1. PtCuNi (space group F-43m, no. 216): EAM (force field) cell volume per atom 13.7 Å³/atom